Simulation summary

amorphous InGaZnO4 (cooled at 3 K/ps), In atom (bonded to 6 O; 3.70 Å from the defect) at an O vacancy (charge +2; the missing O was bonded to 2 Ga and 1 Zn; nearest metals Ga at 1.9 Å, Ga at 2.0 Å, Zn at 2.7 Å, Zn at 2.8 Å and Zn at 3.2 Å)
functional: r2SCAN
remark: such values missed their lab check, which had only other elements; a learned potential made the glass
nuclear quadrupole interaction constant C_Q(¹¹⁵In): 178 MHz
asymmetry parameter η of the electric field gradient tensor: 0.57

amorphous In-Ga-Zn oxide (In:Ga:Zn = 4:2:3), In atom (bonded to 5 O; 3.87 Å from the defect) at an O vacancy (charge 0; the missing O was bonded to 4 In; nearest metals In at 2.2 Å, In at 2.2 Å, In at 2.4 Å, In at 2.4 Å and In at 3.1 Å)
functional: r2SCAN
remark: such values missed their lab check, which had only other elements; a learned potential made the glass
nuclear quadrupole interaction constant C_Q(¹¹⁵In): 257 MHz
asymmetry parameter η of the electric field gradient tensor: 0.40

amorphous In-Ga-Zn oxide (In:Ga:Zn = 2:1:1), In atom (bonded to 5 O at 2.06 to 2.28 Å), defect-free, quenched sample 2
functional: HSE06 on r2SCAN geometries
remark: such values missed their lab check, which had only other elements; a learned potential made the glass
nuclear quadrupole interaction constant C_Q(¹¹⁵In): 191 MHz

non-crystalline In2O3, In atom (bonded to 5 O at 2.05 to 2.44 Å), defect-free quenched configuration #4
functional: r2SCAN
remark: such values missed their lab check, which had only other elements; a learned potential made the glass
nuclear quadrupole interaction constant C_Q(¹¹⁵In): 151 MHz
asymmetry parameter η of the electric field gradient tensor: 0.14